{"formula": "4H-SiC", "sg": "P63mc", "case": "V on C's site, 4H polytype, quasi-cubic (k) C site, neutral, 3 unpaired electrons, V relaxed off the site, like an interstitial beside a vacancy", "xc": "HSE", "remark": "from a small supercell, whose images affect the defect strongly", "distance r(V–C) to the nearest C (counting atoms neighbouring V or its initial position) [angstrom]": 2.17, "radial force constant for the shortest V–C contact (counting C atoms neighbouring V or its unrelaxed site) [eV/Å²]": 7.4, "length of each of the 2 shortest V–Si contacts, counting neighbors of V and of its unrelaxed position [angstrom]": 2.18, "V–Si stretching force constant for the 2 nearest Si atoms among the neighbors of V and of its initial site [eV/Å²]": 15.7, "distance r(V–Si) to the 3rd nearest of the Si atoms adjacent to V or to its site before relaxation [angstrom]": 2.19, "stretching constant k(V–Si) for the 3rd nearest Si among atoms neighboring V or its starting site [eV/Å²]": 14.8}
{"formula": "bare Co(0001)", "case": "TiCl4 adsorbed, 0.84 nm² cell", "xc": "r2SCAN+rVV10", "adsorption energy of the intact molecule, negative when bound [eV]": -2.69}
{"formula": "clean (110) surface of tungsten", "case": "surface W atom (bonded to H and 10 W, and to C and Ga of the adsorbate; 0.1 Å above the adsorbate-free surface's top heavy atom) beside reacted GaMe3 (split into CH3Ga (on W) and 2 × CH3 (on W)), at a coverage of 0.88/nm²", "xc": "PBEsol ΔSCF on r2SCAN+rVV10 geometries", "remark": "its lab check passed, but had no case like this; other products may be lower", "W 4f7/2 XPS peak position on a Fermi-referenced binding-energy scale calibrated with one measured line [eV]": 31.35, "ΔEB(W 4f7/2) relative to the substrate line [eV]": -0.04}
{"formula": "fluorinated monoclinic HfO₂(1̄11) surface at a F coverage of 18.3 nm⁻²", "case": "reaction Hf* + 4 F* + 2 CH3OH(g) → Hf vacancy + HfF2(OCH3)2(g) + 2 HF(g) at a top Hf atom (originally bonded to already come out onto the surface, 6.3 Å from its site, and has 6 F), restructured surface, 1.31 nm² supercell", "xc": "ωB97M-V//r2SCAN+rVV10", "remark": "r2SCAN+rVV10 missed its lab check on which materials etch; the surface has many rebuilt forms, and lower ones may exist; the surface is metastable, as it has a lower form", "overall reaction energy per removed atom [eV]": 3.70}
{"formula": "C", "sg": "Fd-3m", "case": "vacancy of C next to interstitial H, charge -1, spin 1, about C3v symmetry", "xc": "DD-PBE0 on HSE06 geometries", "net spin magnetization summed over all C sites [electrons]": 1.91, "net spin magnetization summed over all H sites [electrons]": 0.09}
{"formula": "alpha-GaN", "case": "Pᵢ defect", "xc": "r²SCAN", "Bader charge of the P atom in charge state +3 [e]": 1.91, "Bader charge of the P atom in charge state +1 [e]": 0.94, "Bader charge of the P atom in charge state 0 [e]": 0.33, "Bader charge of the P atom in charge state -1 [e]": -0.12}
{"formula": "amorphous InGaZnO4 of low density (5.53 g/cm³)", "case": "Zn atom (bonded to 4 O at 1.95 to 1.99 Å), defect-free, quenched sample 8", "xc": "r2SCAN with semicore states", "remark": "such values missed their lab check; a learned potential made the glass", "C_Q (e²qQ/h) of ⁶⁷Zn [MHz]": -14.7}
{"formula": "β-Si₃N₄(0001) with surface densities of 6.0 nm⁻² for NH₂ and 6.0 nm⁻² for NH", "case": "band of the rock of NH2 bonded to Si (one mode per cell) at the reacting site after the step N-HfCl3* + NH3 → N-HfCl2(NH2)* + HCl (earlier: HfCl4 binds at N-H and loses Cl as HCl), A_cell = 1.5 nm²", "xc": "GGA-PBEsol", "remark": "such values missed their lab check in r2SCAN+rVV10; the product may have lower forms; less sure, as it couples to atoms that were held", "ω_harm [cm⁻¹]": 936}